{"compound": "H/Si(110) (H-capped everywhere but the reacting site)", "system": "band of the bend of GeH bonded to Si (one mode per cell) at the reacting site after the step GeH3* → GeH* + H2(g) (at two bonded surface atoms (Si-GeH3 and Si-H)), 1.3 nm² cell", "method": "r²SCAN+rVV10", "remark": "not checked against measurements; this method's intensities are noisy on Si and Ge, and weak ones by twofold or more; the product may have lower forms", "IR intensity per cell with the field normal to the surface [km/mol]": 1.1}
{"compound": "OH-terminated α-cristobalite SiO2(101) with 4.9 single Si-OH groups per nm²", "system": "band of the C-C stretch of CH bonded to two C and Ru (mixed with the bend of CH bonded to two C and Ru; the lower in wavenumber of 2 such; 2 modes per cell) at the reacting site after the step O-H* + Ru(EtCp)(dmpd) → O-Ru(EtCp)* + Hdmpd (dmpd = 2,4-dimethylpentadienyl), 1.6 nm² cell", "method": "r²SCAN+rVV10", "remark": "not checked against measurements; the product may have lower forms", "IR intensity per cell with the field normal to the surface [km/mol]": 0.4}
{"compound": "NH2/NH-terminated β-Si3N4(0001) (6.0 NH2 nm⁻², 6.0 NH nm⁻²)", "system": "band of the rock of CH3 bonded to N (the 3rd highest in wavenumber of 3 such; 4 modes per cell) at the reacting site after the step N-H* + SiMe2(NMe2)2 → N-SiMe(NMe2)2* + CH4, 1.5 nm² cell", "method": "PBEsol", "remark": "not checked against measurements; the product may have lower forms; rough, from few k-points", "infrared band strength per cell, summed over the two in-plane axes [km/mol]": 2.7}